Computed values

Compound & Symmetry & System & Theory & min. Ru-Ru distance at max. stress (neighbors defined at zero strain) [Å] & Length of the longest original Ru–Ru bond at the stress maximum [Å] \\
\hline
Ru & P6_3/mmc, No. 194 & constant hydrostatic P = 4 GPa, tension ∥ [2-1-10], other σij relaxed, σ and ε referenced to the state under P alone & DFT-r2SCAN & 2.59 & 3.03 \\